First-principles data

1. the aqueous cleavage of the Si-C bond of Si(OH)F2-CH3 (a cluster model of a low-k organosilicate) by F⁻ with NH4⁺, 3 further explicit waters, etchant at 1 mol/L, its parts already together, associative path: r²SCAN-D4/SMD//B3LYP-D4 (remark: this method missed its lab check; the change with temperature is unreliable) log10 of the Eyring rate per bond in s⁻¹ (80 °C, 1 mol/L of preassociated etchant) -8.7